Computed values

Compound  Symmetry  Case  Functional  Remark  Result  expt.
TaVO$_5$  Pnma, No. 62  -  DFT-r2SCAN  -  density 4.50 g/cm³; energy above competing phases -44 meV/atom; cohesive energy 6.64 eV/atom  -
Rb$_2$NaInBr$_6$  Fm$\bar{3}$m, No. 225  -  r²SCAN+rVV10  -  energy of formation -1.58 eV per atom  -
CaAg$_3$In$_2$  C2/m, No. 12  -  DFT-r2SCAN  -  shear modulus 21 GPa; Young's modulus 57 GPa  -
Ca12Bi7Ge12SbO48  R-3  -  r²SCANh  -  net moment 0.00 μB per atom  -
Sc$_6$GaTe$_3$S$_2$  C2/m, No. 12  -  r²SCAN+rVV10  -  density 4.99 g/cm³; energy above competing phases 44 meV/atom; cohesive energy 5.00 eV/atom; states at Fermi level 0.47 per eV per atom  -
MoSI  F$\bar{4}$3m, No. 216  -  r²SCAN+rVV10  -  energy of formation -0.74 eV per atom  -
ScAsS  P4/nmm  -  r²SCAN+rVV10  -  density 4.67 g/cm³; energy above competing phases 31 meV/atom; cohesive energy 5.01 eV/atom; states at Fermi level 0.08 per eV per atom  -
gallium iodate  P6$_3$, No. 173  -  the study of doping limits (r²SCAN, against HSE06's band edges)  -  n-type doping limit below the conduction-band bottom 1.42 eV; p-type doping limit above the valence-band top 1.81 eV  -
hafnium tungstate  C2/m, No. 12  -  G0W0 with spin-orbit coupling  -  calculated band gap 5.44 eV  -
Ti$_{16}$B  P$\bar{3}$m1, No. 164  no spin  DFT-r2SCAN  -  energy of formation -0.01 eV per atom  -
cadmium germanium nitride  Pmc2$_1$, No. 26  -  DFT-r2SCAN  -  shear modulus 70 GPa; Young's modulus 184 GPa  -
monoclinic ScNaGe2O6  C2/c  -  DFT-HSE06  -  calculated least direct gap 5.70 eV  -
Ba$_7$YO$_8$  Fm$\bar{3}$m, No. 225  -  r²SCAN+rVV10  -  shear modulus 42 GPa; Young's modulus 108 GPa  -
PrMg2Ni7Al2  R-3m  (0001) surface, no spin  DFT-r2SCAN  -  surface energy 1.61 J/m²  -
YHfF$_7$  P2$_1$, No. 4  -  DFT-r2SCAN  -  density 4.82 g/cm³; energy above competing phases 14 meV/atom; cohesive energy 6.09 eV/atom  -
Ga$_2$MoO$_6$  P4$_2$/mnm, No. 136  -  an optimally tuned hybrid (PBE-based, with a spin-orbit correction)  -  calculated excess of the least direct gap over the band gap, by the optimally tuned hybrid 0.00 eV  -
Dy$_2$InTe  P6$_3$/mmc, No. 194  neutral Va$_{In}$  DFT-r2SCAN  4f moments left out  change of the net moment by a vacancy 0.00 μB  -
Ti5NbC3  C2/m  -  DFT-r2SCAN  -  density 5.09 g/cm³; energy above competing phases 61 meV/atom; cohesive energy 6.55 eV/atom; states at Fermi level 0.72 per eV per atom  -
Nb$_3$S$_2$  I4/mmm, No. 139  -  r²SCAN+D4  -  shear modulus 59 GPa; Young's modulus 140 GPa  -
Hf4CN  I41md  (101) surface  DFT-r2SCAN  on the second side of (101), next to Hf  barrier to splitting adsorbed H2 in r2SCAN 0.05 eV; energy of H2's fragments side by side in r2SCAN -2.51 eV; transition-state energy for splitting H2 in r2SCAN -0.27 eV  -
SrMnGe$_2$O$_6$  C2/c, No. 15  -  DFT-HSE06  -  calculated least direct gap 3.00 eV; density 4.85 g/cm³; energy above competing phases -14 meV/atom  -
Fe$_3$GaAl$_2$  P6$_3$/mmc, No. 194  -  DFT-r2SCAN  -  density 6.07 g/cm³; energy above competing phases 82 meV/atom; cohesive energy 4.13 eV/atom; states at Fermi level 0.61 per eV per atom  -
VTe$_7$S$_8$O$_{32}$  P1, No. 1  -  DFT-r2SCAN  -  volume 14.9 Å³ per atom  -
CsPd$_2$F$_5$  Imma, No. 74  -  DFT-r2SCAN  -  bulk modulus 40 GPa  -
ThCr2Si2-type LaCo$_2$Si$_2$  -  -  DFT-r2SCAN  -  root-mean-square Fermi velocity 3.58 10⁵ m/s; plasma frequency along a 3.21 eV; plasma frequency along b 3.21 eV; plasma frequency along c 4.02 eV  -
Pr$_3$CuSi$_2$  Pnma, No. 62  compare: elements  DFT (LDA)  4f levels left out  volume in LDA 23.15 Å³ per atom; formation energy in LDA -0.560 eV per atom  -
Zr$_4$C$_3$Bi  P6$_3$/mmc, No. 194  -  DFT-r2SCAN  -  net moment 0.00 μB per atom  -
Sc$_2$Hf$_2$N$_3$  C2/m, No. 12  -  DFT-r2SCAN  -  surface energy of the lowest termination of the easiest face at the N-rich limit 1.77 J/m²; work function of the lowest termination of the easiest face at the N-rich limit 3.05 eV  -
Y$_3$Pt$_4$Si$_4$  Immm, No. 71  (1 1 4) surface  the study of adsorption in HSE06+D4 (starting from r²SCAN's structures)  -  adsorption energy of CO by HSE06+D4 -1.33 eV  -
spinel magnesium orthogermanate  -  -  DFT-HSE06  -  calculated least direct gap 5.24 eV; calculated band gap with spin-orbit coupling 5.23 eV  Mg2GeO4 (spinel, Fd-3m): optical gap 5.1 eV (film, spectroscopic ellipsometry)
tetragonal Cu6CeSi2  P4/mmm  -  DFT-r2SCAN  -  largest atomic moment 0.80 μB; magnetisation 0.00 T; size of the spin polarisation at Fermi level 0.00 %; lead of parallel spins over the best other order -5 meV per magnetic atom  -
CuPdO$_2$  Pmmm, No. 47  -  DFT-r2SCAN  -  shear modulus 29 GPa; Young's modulus 83 GPa  -